Computed values

- W substituting for one Si atom at a depth of 0.6 Å in Co/Si-terminated CoSi(100): rev-vdW-DF2 (remark: this method missed its lab check on pure metals) E<sub>seg</sub> (vs. equivalent site 4.4 Å deep, negative when this site is preferred) -0.35 eV
- cubic Ru (Fm-3m), Nb on Ru's site at the coherent twin boundary on (111): RPBE on r2SCAN geometries (remark: not checked against measurements) segregation energy at the site closest to the fault plane (negative = bound) 0.052 eV, minimum segregation energy among sites near the fault, negative if attractive -0.056 eV
- SiC (P63mc), Se on Si's site at the triple Shockley stacking fault (5,3) on (0001), 4H polytype, Zhdanov numbers counted towards the Si face, charge 0: PBEsol on rescaled r2SCAN geometries (VASP) (remark: not checked against measurements; a lower structure may be missing) segregation energy at the site closest to the fault plane (relative to the bulk cubic site, negative if bound) 0.110 eV, E<sub>seg</sub> at the lowest-energy site near the fault (referenced to the cubic site in the bulk, negative means bound) -0.030 eV
- cubic Cu (Fm-3m), Y on Cu's site at the coherent twin boundary on (111): PBEsol on r2SCAN geometries (remark: not checked against measurements) segregation energy at the site closest to the fault plane (negative = bound) -0.031 eV
- AlN (P63mc), Se on N's site at the I2 stacking fault on (0001), charge +1: r²SCAN (remark: not checked against measurements) dopant segregation energy at the site closest to the fault plane, taken from the side of the polar fault with the lower dopant energy, negative values meaning segregation is favored -0.059 eV